Calculated properties

AgHg$_2$InTeSe$_3$ (Cm)
functional: r2SCAN
density: 6.787 g/cm³
mean distance to the nearest neighbour: 2.658 Å
lattice constant a: 8.861 Å
lattice constant b: 8.855 Å
lattice constant c: 7.557 Å
β of the conventional cell: 125.4 °